[PBEsol ΔSCF on HSE06 geometries] SiO₂-on-silicon system with (110) substrate orientation, Si atom (bonded to 4 Si at 2.34 to 2.35 Å; 2.6 Å from the defect's centre; 6.5 Å into the Si from the interface) at interstitial H (charge -1; 8.2 Å into the Si from the interface) in a stack (remark: atoms' shifts narrowly missed their lab check; one small model of the interface; the frozen core made Si's shifts 12% too large in test molecules): core-level Si 2p binding-energy shift (relative to the same atom without the defect) = -0.47 eV, initial-state part of the Si 2p shift (relative to the same atom without the defect) = -0.44 eV, final-state (screening) part of the Si 2p shift (relative to the same atom without the defect) = -0.03 eV
[HSE06 ΔSCF on r2SCAN geometries] diamond cubic elemental silicon in Fd3̄m, no. 227, Li–B complex (Liᵢ–B_Si), charge 0, atom: Si with 1 B at 2.13 Å, 3 Si at 2.37 to 2.44 Å and 1 Li at 2.55 Å, 2.1 Å from the defect (remark: such values missed their lab check; one k-point can split like atoms by about 0.3 eV; the frozen core may make Si's shifts 10 to 20% too large): core-level Si 2p binding-energy shift (relative to the perfect crystal) = 0.12 eV